First-principles data

step in which adsorbed Ti(CH3)Cl2 and adsorbed AlH3Cl react to give adsorbed TiH(CH3)Cl2 and adsorbed AlH2Cl on Al-terminated Al3Ti(110) | harmonic transition-state theory on r2SCAN+rVV10//rev-vdW-DF2 (remark: the same calculation in rev-vdW-DF2 missed its lab check on barriers; may include the slab's own magnetism) | lg(kf/s⁻¹) at 200 °C, site-normalised, unit coverages: 8.2 | lg(kf/s⁻¹) at 300 °C, site-normalised, unit coverages: 9.0 | lg(kf/s⁻¹) at 400 °C, site-normalised, unit coverages: 9.6
W(110)/m-HfO2(010)/W(110) (+5.6 O/nm²), O atom (bonded to 3 W at 2.06 to 2.23 Å and 1 Hf at 2.06 Å; 1.2 Å outside the electrode's outer plane) in a stack | PBEsol ΔSCF on r2SCAN geometries (remark: atoms' shifts narrowly missed their lab check; one small model of the interface; the oxide's binding energies are probably too high) | EB(O 1s) relative to EF, calibrated to one measured peak: 531.59 eV
monoclinic HfO2, substitutional S impurity at the O site, at the O site with 3 Hf neighbors (average distance 2.08 Å), spin moment 0 μB in the +4 charge state and 1 μB in the +3 charge state, with the +3 charge state in a metastable structure | HSE06 hybrid DFT (remark: it has rearranged away from the named sites; the same atoms are lower as another defect; one charge is never the lowest (negative U); the host also self-traps holes; such barriers missed their lab check, and real ones can be far lower) | hole capture barrier Eb (classical, CCD, initial charge state q = +3): 0.06 eV | nonradiative hole capture barrier in the Marcus approximation, charge state +3 before capture: 0.00 eV
Si2ON2 in Cmc2_1, #36, interstitial Mo atom | HSE06 hybrid DFT | Mo–O nearest-neighbour bond length for charge +3: 2.08 Å | Mo–O nearest-neighbour bond length for charge +2: 2.19 Å | Mo–O nearest-neighbour bond length for charge +1: 2.31 Å | Mo–N nearest-neighbour bond length for charge 0: 2.22 Å | Mo–N nearest-neighbour bond length for charge -1: 2.21 Å | Mo–N nearest-neighbour bond length for charge -3: 2.23 Å